[PET-MAD-S 1.6 (machine-learned potential)] In2S (space group P21/m): cell volume per atom = 25 Å3/atom
[HISS] MgAc2O4 (space group I4/mmm): average electron effective mass = 0.46 m₀
[PBEsol] AlB2-type NbB2, iron-on-niobium substitution, 1 in every 8 substituted (remark: doubtful: this method may have relaxed the cell to another structure than the given one): substitution energy = 2.4 eV
[MACE-MPA-0 (machine-learned potential)] Mg5La2Sc (space group I4/mmm): c44 = 34.23 GPa, ν (Hill average) = 0.283, isotropic aggregate VP = 4.168 km s⁻¹, transverse acoustic velocity vT in polycrystalline form = 2.292 km s⁻¹, Debye temperature derived from elastic moduli = 253.8 K